DFT results

| Compound | Space group | Functional | Remark | Highest phonon wavenumber at q = 0 (without LO–TO splitting) [cm-1] |
|---|---|---|---|---|
| MnFe2CoPd2 | P2/m | PET-OMat-S (machine-learned potential) | without LO-TO splitting | 252 |